## orthorhombic NiCo3Fe4 in Pmmm
EAM (force field) results
remark: without LO-TO splitting
highest Γ-point phonon frequency: 318 cm⁻¹

## trigonal In2Sn2Te5 in P-3m1, P-3m1 order with 29% unlike pairs
r2SCAN+rVV10 results
DOS near E_F (about ±0.4 eV): 0.277 states/eV per atom

## InNbO4 in P2/c
evGW@r2SCAN results
theoretical E_g: 5.38 eV

## trigonal AlHgCsCl6 in P312
TASK results
remark: doubtful
hole eff. mass (directional harmonic avg.): 6.092 m0

## cubic C4H12Br4FeAs in F-43m
rVV10 results
hole eff. mass (directional harmonic avg.): 1.052 m0
maximum atom-resolved spin moment: 3.674 μ_B

## monoclinic C5H10N2O6 in P21, at 2 GPa
HSE06+D3(BJ) results
theoretical E_g: 6.54 eV

## trigonal MnMgTeO6 in P312, at 2 GPa
DD-r2SCANH results
remark: not the ground state
net magnetization: 0.33 μB/atom

## orthorhombic Cu2CaO3 in Pmmn, -1% biaxial strain in the (001) plane
HSE06 hybrid DFT results
DOS near E_F (about ±0.4 eV): 0.196 states/eV per atom
energy difference ΔE with respect to the unstrained lattice: 1.466 meV per atom
average of the two in-plane principal stresses (tension taken as positive): -1.945 GPa

## orthorhombic Ga2Co in Fddd
MACE-MPA-0 (machine-learned potential) results
wavenumber of the lowest-lying optical phonon at the Brillouin zone centre (negative if imaginary): 67.20 cm⁻¹

## monoclinic IrLa2Ge in P21/m
DFT (PBEsol) results
DOS near E_F (about ±0.2 eV): 0.871 states/eV per atom

## monoclinic NiSi2P3 in Cc
r2SCAN+rVV10 results
remark: doubtful: it includes the strain energy of another functional's geometry
ΔE relative to the Imm2 configuration: 22.64 meV per atom

## rhombohedral Ta4C3P in R-3m
r2SCAN meta-GGA results
elastic stiffness coefficient c33: 460.5 GPa
elastic stiffness coefficient c44: 133.1 GPa
Voigt-Reuss-Hill Poisson ratio ν_VRH: 0.279
aggregate compressional wave velocity V_P: 5.999 km s⁻¹
shear sound speed (polycrystalline): 3.321 km s⁻¹
Debye temperature from elastic constants: 476.6 K